Computed values

According to DFT-r2SCAN, Ag2HgSiSe2S2 (C2) has an rms displacement of Ag along the a axis at 298 K of 0.204 angstrom, an RMS atomic displacement (Ag, b axis, 298 K) of 0.260 angstrom, a r.m.s. amplitude of thermal vibration of Ag along the c-axis at T = 298 K of 0.234 angstrom, an rms displacement of Hg along the a axis at 298 K of 0.192 angstrom, an RMS atomic displacement (Hg, b axis, 298 K) of 0.179 angstrom and a r.m.s. amplitude of thermal vibration of Hg along the c-axis at T = 298 K of 0.178 angstrom.
According to r2SCAN+rVV10, Ca8Bi3Sb3 (C2, No. 5) has an rms displacement of Ca along the a axis at 298 K of 0.119 angstrom, an RMS atomic displacement (Ca, b axis, 298 K) of 0.118 angstrom, a r.m.s. amplitude of thermal vibration of Ca along the c-axis at T = 298 K of 0.117 angstrom, an rms displacement of Bi along the a axis at 298 K of 0.118 angstrom, an RMS atomic displacement (Bi, b axis, 298 K) of 0.115 angstrom and a r.m.s. amplitude of thermal vibration of Bi along the c-axis at T = 298 K of 0.116 angstrom.
At the r2SCAN+rVV10 level, SrAg2SiSe4 (I222, No. 23) shows an rms displacement of Ag along the a axis at 298 K of 0.133 angstrom, an RMS atomic displacement (Ag, b axis, 298 K) of 0.164 angstrom, a r.m.s. amplitude of thermal vibration of Ag along the c-axis at T = 298 K of 0.204 angstrom, an rms displacement of Sr along the a axis at 298 K of 0.151 angstrom, an RMS atomic displacement (Sr, b axis, 298 K) of 0.138 angstrom and a r.m.s. amplitude of thermal vibration of Sr along the c-axis at T = 298 K of 0.111 angstrom.
At the DFT-r2SCAN level, InGa2F9 (P321, No. 150) shows a r.m.s. amplitude of thermal vibration of In along the c-axis at T = 298 K of 0.071 angstrom, an rms vibrational amplitude of indium in a direction perpendicular to c at 298 K of 0.085 angstrom, a r.m.s. amplitude of thermal vibration of Ga along the c-axis at T = 298 K of 0.070 angstrom, an rms vibrational amplitude of gallium in a direction perpendicular to c at 298 K of 0.081 angstrom, a r.m.s. amplitude of thermal vibration of F along the c-axis at T = 298 K of 0.110 angstrom and an rms vibrational amplitude of fluorine in a direction perpendicular to c at 298 K of 0.112 angstrom.
According to DFT-r2SCAN, Na2ZnGe2S6 (Cc) has an rms displacement of Ge along the a axis at 298 K of 0.118 angstrom, an RMS atomic displacement (Ge, b axis, 298 K) of 0.107 angstrom, a r.m.s. amplitude of thermal vibration of Ge along the c-axis at T = 298 K of 0.108 angstrom, an rms displacement of S along the a axis at 298 K of 0.135 angstrom, an RMS atomic displacement (S, b axis, 298 K) of 0.129 angstrom and a r.m.s. amplitude of thermal vibration of S along the c-axis at T = 298 K of 0.132 angstrom.
According to DFT-r2SCAN, ordered AgSe0.5S1.5 (Cc, No. 9) has an rms displacement of Ag along the a axis at 298 K of 0.187 angstrom, an RMS atomic displacement (Ag, b axis, 298 K) of 0.194 angstrom, a r.m.s. amplitude of thermal vibration of Ag along the c-axis at T = 298 K of 0.189 angstrom, an rms displacement of Se along the a axis at 298 K of 0.130 angstrom, an RMS atomic displacement (Se, b axis, 298 K) of 0.120 angstrom and a r.m.s. amplitude of thermal vibration of Se along the c-axis at T = 298 K of 0.123 angstrom.
At the r2SCAN+rVV10 level, YBiSe3 (R3m, No. 160) shows a r.m.s. amplitude of thermal vibration of Y along the c-axis at T = 298 K of 0.106 angstrom, an rms vibrational amplitude of yttrium in a direction perpendicular to c at 298 K of 0.085 angstrom, a r.m.s. amplitude of thermal vibration of Bi along the c-axis at T = 298 K of 0.124 angstrom, an rms vibrational amplitude of bismuth in a direction perpendicular to c at 298 K of 0.101 angstrom, a r.m.s. amplitude of thermal vibration of Se along the c-axis at T = 298 K of 0.105 angstrom and an rms vibrational amplitude of selenium in a direction perpendicular to c at 298 K of 0.096 angstrom.
At the DFT-r2SCAN level, KGa3 (I-4m2, No. 119) shows a r.m.s. amplitude of thermal vibration of K along the c-axis at T = 298 K of 0.148 angstrom, an rms vibrational amplitude of potassium in a direction perpendicular to c at 298 K of 0.164 angstrom, a r.m.s. amplitude of thermal vibration of Ga along the c-axis at T = 298 K of 0.104 angstrom and an rms vibrational amplitude of gallium in a direction perpendicular to c at 298 K of 0.113 angstrom.
At the r2SCAN+rVV10 level, MgGaAlTeSe3 (P1, No. 1) shows an rms displacement of Se along the a axis at 298 K of 0.110 angstrom, an RMS atomic displacement (Se, b axis, 298 K) of 0.110 angstrom and a r.m.s. amplitude of thermal vibration of Se along the c-axis at T = 298 K of 0.105 angstrom.
At the DFT-r2SCAN level, Cu2InAlSe2S2 (P1, No. 1) shows an rms displacement of Cu along the a axis at 298 K of 0.131 angstrom, an RMS atomic displacement (Cu, b axis, 298 K) of 0.132 angstrom, a r.m.s. amplitude of thermal vibration of Cu along the c-axis at T = 298 K of 0.129 angstrom, an rms displacement of In along the a axis at 298 K of 0.104 angstrom, an RMS atomic displacement (In, b axis, 298 K) of 0.105 angstrom and a r.m.s. amplitude of thermal vibration of In along the c-axis at T = 298 K of 0.104 angstrom.
According to r2SCAN+rVV10, BaCaSnSb2 (Cmc2_1, No. 36) has an rms displacement of Ba along the a axis at 298 K of 0.121 angstrom, an RMS atomic displacement (Ba, b axis, 298 K) of 0.119 angstrom, a r.m.s. amplitude of thermal vibration of Ba along the c-axis at T = 298 K of 0.129 angstrom, an rms displacement of Ca along the a axis at 298 K of 0.162 angstrom, an RMS atomic displacement (Ca, b axis, 298 K) of 0.125 angstrom and a r.m.s. amplitude of thermal vibration of Ca along the c-axis at T = 298 K of 0.201 angstrom.
At the DFT-r2SCAN level, BiMgIO6 (P312, No. 149) shows a r.m.s. amplitude of thermal vibration of O along the c-axis at T = 298 K of 0.091 angstrom and an rms vibrational amplitude of oxygen in a direction perpendicular to c at 298 K of 0.084 angstrom.
At the DFT-r2SCAN level, Ga2Se2S (Cc, No. 9) shows an rms displacement of S along the a axis at 298 K of 0.122 angstrom, an RMS atomic displacement (S, b axis, 298 K) of 0.111 angstrom and a r.m.s. amplitude of thermal vibration of S along the c-axis at T = 298 K of 0.150 angstrom.
According to r2SCAN+rVV10, BiO(IO3) (Pca2_1, No. 29) has an rms displacement of Bi along the a axis at 298 K of 0.084 angstrom, an RMS atomic displacement (Bi, b axis, 298 K) of 0.085 angstrom, a r.m.s. amplitude of thermal vibration of Bi along the c-axis at T = 298 K of 0.087 angstrom, an rms displacement of I along the a axis at 298 K of 0.082 angstrom, an RMS atomic displacement (I, b axis, 298 K) of 0.073 angstrom and a r.m.s. amplitude of thermal vibration of I along the c-axis at T = 298 K of 0.080 angstrom.
At the r2SCAN+rVV10 level, NH4BAsO4F (Cc, No. 9) shows an rms displacement of O along the a axis at 298 K of 0.100 angstrom, an RMS atomic displacement (O, b axis, 298 K) of 0.095 angstrom, a r.m.s. amplitude of thermal vibration of O along the c-axis at T = 298 K of 0.116 angstrom, an rms displacement of F along the a axis at 298 K of 0.129 angstrom, an RMS atomic displacement (F, b axis, 298 K) of 0.131 angstrom and a r.m.s. amplitude of thermal vibration of F along the c-axis at T = 298 K of 0.112 angstrom.
According to r2SCAN+U, Bi12MnO20 (C2, No. 5) has an rms displacement of O along the a axis at 298 K of 0.115 angstrom, an RMS atomic displacement (O, b axis, 298 K) of 0.113 angstrom and a r.m.s. amplitude of thermal vibration of O along the c-axis at T = 298 K of 0.116 angstrom.